Calculated properties

optPBE-vdW gives a neutral Fe vacancy defect (site 2 of 3) in Sc₂HfFe₉ (space group R3̄m) (calculated in a cell of 36 atoms) a near-Fermi-level density of states (DOS, window half-width ≈ 0.4 eV) of 1.061 states/eV per atom, a degree of spin polarisation around EF of -5.71 %, a total magnetization of the cell of 34.38 Bohr magnetons and a highest spin magnetic moment among all atomic sites of 1.703 Bohr magnetons.
MS-PBEl predicts that Ca₃Cu₇MgZn (space group R3̄m) has a near-Fermi-level density of states (DOS, window half-width ≈ 0.4 eV) of 0.468 states/eV per atom.
r2SCAN+rVV10 predicts that Re substituting for Mo in ZrWMo2S8 (space group P-6m2) (1 in 6) has a near-Fermi-level density of states (DOS, window half-width ≈ 0.4 eV) of 0.253 states/eV per atom.
r2SCAN+D3(BJ) gives a neutral Ru-on-Cu antisite (4-fold site) in RuCu₂O₅ (space group C2/m) (calculated in a cell of 32 atoms) a near-Fermi-level density of states (DOS, window half-width ≈ 0.4 eV) of 0.586 states/eV per atom.